Simulation summary

Within r²SCAN+rVV10, FrGdZnPo3 (Cmcm) is found to have a volume of 39.0 Å³/atom.
Within r²SCAN, Sc2CoGeSi (No. 12) is found to have an elastic constant (C11) of 224 GPa, an elastic constant (C12) of 81.2 GPa, an elastic constant (C13) of 59.5 GPa, an elastic constant (C22) of 209 GPa, an elastic constant (C23) of 54.5 GPa and an elastic constant (C33) of 222 GPa.
C20H28MgNa2O26 (No. 12) was studied in r²SCAN+rVV10, where its energy above hull equals 88 meV/atom, its cohesive energy equals 4.83 eV/atom and its density equals 1.77 g/cm³.
Within r²SCAN, YAuIn3 (I4mm) is found to have a reflectance (450 nm) of 63 %, a reflectance (550 nm) of 61 %, a reflectance (633 nm) of 62 % and a reflectance (650 nm) of 63 %.